DFT results

InGaZnO4 in the amorphous state, Zn atom (bonded to 4 O; 2.56 Å from the defect) at an O vacancy holding two H (charge 0; as two H on metals; the missing O was bonded to 3 In and 1 Zn; nearest metals In at 1.8 Å, Zn at 2.0 Å, In at 2.2 Å, In at 2.6 Å and Ga at 3.5 Å); HSE06 on r2SCAN geometries (remark: such values missed their lab check; a learned potential made the glass; includes a lasting rearrangement of the glass); ⁶⁷Zn quadrupole coupling constant (C_Q) 41.6 MHz